DFT results

Calculations on an isolated Cu adatom at an In-alloyed A-type step edge on Cu(111) (In in alternate edge sites) with transition-state theory on RPBE with r2SCAN+rVV10's prefactor (remark: the same calculation in r2SCAN+rVV10 missed its lab check on barriers; the adatom is metastable, as it's lower once it enters or rearranges the surface; the added element's arrangement is assumed; the prefactor is assumed, and may be tenfold off) yield a rate per path of descending the step by exchange (25 °C) of 1.8e+09 s⁻¹, a rate per path of descending the step by exchange (100 °C) of 7.3e+09 s⁻¹, a rate per path of descending the step by exchange (250 °C) of 3.7e+10 s⁻¹ and a rate per path of descending the step by exchange (400 °C) of 8.9e+10 s⁻¹.